DFT results

CaGaInPd2, thin film exposing the (100) face, about 9 Å thick (on the ordered crystal's own axes), with Sn for the outermost Ga by HSE12 -> computed Eg 0.0 eV
LaIrAs2 (R-3m), (11-20) surface, 4.1 Å film by HSE06 -> computed Eg 0.0 eV
(110) B2 BeCu surface, 3.8 Å film by LDA -> computed Eg 0.0 eV
ZrMnP (Pnma), (010) surface, 5.4 Å film by HSE12 -> computed Eg 0.0 eV
(100) monoclinic NPtV3 surface (No. 12), 17.6 Å film by HSE03 -> computed Eg 0.0 eV
tetragonal Al2Rh3W (No. 123) by HSE12s -> computed Eg 0.0 eV
Sr3Cu2In4 (C2/m), (110) surface, 12.9 Å film by r2SCAN -> computed Eg 0.0 eV
monoclinic B2Ba2CdO6 (No. 12) by r2SCAN+D3(BJ)+SOC -> computed Eg 4.0 eV